Formula	Space group	Case	Method	Result
HfPdAgAl	F-43m	-	DFT (r2SCAN)	theoretical density 10.31 g/cm^3; mean nearest-neighbor separation 2.800 angstrom; lattice constant a 6.466 angstrom; mean bond length between the Ag site and its 8 nearest neighbours 2.800 angstrom
AlSe2	P-3m1	-	r2SCAN+D3(BJ)	theoretical density 4.965 g/cm^3; mean nearest-neighbor separation 2.541 angstrom; lattice constant a 3.732 angstrom; unit-cell edge length c 5.128 angstrom; smallest separation between any aluminum atom and another atom 2.541 angstrom
Ga12Nb	Im-3	-	DFT-PBEsol	theoretical density 6.942 g/cm^3; mean nearest-neighbor separation 2.779 angstrom; lattice constant a 7.633 angstrom; mean bond length between the Nb site and its 12 nearest neighbours 2.788 angstrom
C6H4BrPO2	P1	at 2 GPa	HSE06+D3	theoretical density 2.169 g/cm^3; mean nearest-neighbor separation 1.233 angstrom; mean bond length between the P site and its 3 nearest neighbours 1.879 angstrom
S2Sb2Se	R-3m	-	r2SCAN+D3(BJ)	theoretical density 5.111 g/cm^3; mean nearest-neighbor separation 2.728 angstrom; lattice constant a 3.931 angstrom; unit-cell edge length c 28.16 angstrom; mean bond length between the Sb site and its 3 nearest neighbours 2.667 angstrom
AlCuPt2	Pmmm	-	DFT (r2SCAN)	theoretical density 14.51 g/cm^3; mean nearest-neighbor separation 2.633 angstrom; lattice constant a 2.842 angstrom; b-axis lattice constant 3.422 angstrom; unit-cell edge length c 5.654 angstrom; smallest separation between any platinum atom and another atom 2.631 angstrom
ZnGa6Al	P4/mmm	at 10 GPa	DFT (r2SCAN)	theoretical density 7.012 g/cm^3; mean nearest-neighbor separation 2.766 angstrom; mean bond length between the Zn site and its 12 nearest neighbours 2.766 angstrom
FeIO6Rb	P312	at a pressure of 10 GPa	hybrid DFT (HSE06)	theoretical density 4.996 g/cm^3; mean nearest-neighbor separation 1.941 angstrom; minimum first-shell coordination distance d_min of Fe 1.852 angstrom; longest Fe–X distance (X = first-shell neighbor) 1.852 angstrom; volumetric change -13.12 %
Ta2FeIr2CoAl2	P-4m2	-	DFT-PBEsol	theoretical density 13.55 g/cm^3; mean nearest-neighbor separation 2.625 angstrom; lattice constant a 4.299 angstrom; unit-cell edge length c 6.067 angstrom; mean bond length between the Ta site and its 8 nearest neighbours 2.631 angstrom
LaEuNi2O6	P4/mmm	-	DFT-PBEsol	theoretical density 7.893 g/cm^3; mean nearest-neighbor separation 2.030 angstrom; lattice constant a 3.759 angstrom; unit-cell edge length c 7.509 angstrom; mean bond length between the Ni site and its 6 nearest neighbours 1.879 angstrom
CoNi3In2	Cm	-	DFT-PBEsol	theoretical density 9.514 g/cm^3; mean nearest-neighbor separation 2.518 angstrom; lattice constant a 11.58 angstrom; b-axis lattice constant 3.744 angstrom; unit-cell edge length c 7.485 angstrom; lattice parameter β (conventional cell) 91.64 deg
L12 CrPd3	-	biaxially strained by -0.8% in the (001) plane	DFT (r2SCAN)	theoretical density 10.49 g/cm^3; mean nearest-neighbor separation 2.732 angstrom; minimum first-shell coordination distance d_min of Cr 2.732 angstrom; longest Cr–X distance (X = first-shell neighbor) 2.758 angstrom; out-of-plane strain ε_⊥ for the (001) orientation 1.107 %
Fe4Pt3	I4/mmm	-	DFT-PBEsol	theoretical density 14.55 g/cm^3; mean nearest-neighbor separation 2.624 angstrom; lattice constant a 2.673 angstrom; unit-cell edge length c 25.83 angstrom; mean bond length between the Pt site and its 8 nearest neighbours 2.655 angstrom
BiCu2Sn	P3m1	-	DFT (r2SCAN)	theoretical density 9.430 g/cm^3; mean nearest-neighbor separation 2.640 angstrom; lattice constant a 4.250 angstrom; unit-cell edge length c 20.48 angstrom
ZrTiB2	P21/c	-	DFT (r2SCAN)	theoretical density 5.479 g/cm^3; mean nearest-neighbor separation 2.124 angstrom; lattice constant a 6.326 angstrom; b-axis lattice constant 4.820 angstrom; unit-cell edge length c 6.390 angstrom; lattice parameter β (conventional cell) 90.15 deg
NiPt3Te4	Fmmm	-	DFT (r2SCAN)	theoretical density 9.303 g/cm^3; mean nearest-neighbor separation 2.544 angstrom; lattice constant a 7.755 angstrom; b-axis lattice constant 7.909 angstrom; unit-cell edge length c 13.44 angstrom; mean bond length between the Te site and its 4 nearest neighbours 2.580 angstrom
As2BiCsMg3Zn	Pmm2	-	hybrid DFT (HSE06)	theoretical density 4.588 g/cm^3; mean nearest-neighbor separation 2.816 angstrom; lattice constant a 4.460 angstrom; b-axis lattice constant 4.552 angstrom; unit-cell edge length c 11.23 angstrom; mean bond length between the Bi site and its 8 nearest neighbours 2.952 angstrom
GaRhV6	Pm-3	-	DFT (r2SCAN)	theoretical density 7.404 g/cm^3; mean nearest-neighbor separation 2.429 angstrom; lattice constant a 4.751 angstrom; mean bond length between the Rh site and its 12 nearest neighbours 2.651 angstrom
FeCoIn	I4mm	-	DFT-PBEsol	theoretical density 9.213 g/cm^3; mean nearest-neighbor separation 2.519 angstrom; lattice constant a 2.997 angstrom; unit-cell edge length c 9.215 angstrom; mean bond length between the Fe site and its 4 nearest neighbours 2.421 angstrom
Mo2Nb3W6	C2/m	-	DFT (r2SCAN)	theoretical density 14.56 g/cm^3; mean nearest-neighbor separation 2.752 angstrom; lattice constant a 28.80 angstrom; b-axis lattice constant 4.515 angstrom; unit-cell edge length c 2.767 angstrom; lattice parameter β (conventional cell) 93.72 deg
In2AlSb3	Cm	-	DFT-PBEsol	theoretical density 5.259 g/cm^3; mean nearest-neighbor separation 2.742 angstrom; lattice constant a 16.77 angstrom; b-axis lattice constant 4.518 angstrom; unit-cell edge length c 10.78 angstrom; lattice parameter β (conventional cell) 105.9 deg
B3N2VZr4	R-3m	-	DFT-PBEsol	theoretical density 6.431 g/cm^3; mean nearest-neighbor separation 2.275 angstrom; lattice constant a 3.258 angstrom; unit-cell edge length c 40.14 angstrom; mean bond length between the B site and its 6 nearest neighbours 2.315 angstrom
CdGeBi2	I-42d	-	DFT (r2SCAN)	theoretical density 7.186 g/cm^3; mean nearest-neighbor separation 2.796 angstrom; lattice constant a 6.624 angstrom; unit-cell edge length c 12.70 angstrom; mean bond length between the Cd site and its 4 nearest neighbours 2.901 angstrom
NbS6SnZr	P-31c	-	r2SCAN+D3(BJ)	theoretical density 4.120 g/cm^3; mean nearest-neighbor separation 2.501 angstrom; lattice constant a 6.321 angstrom; unit-cell edge length c 11.54 angstrom; mean bond length between the Zr site and its 6 nearest neighbours 2.566 angstrom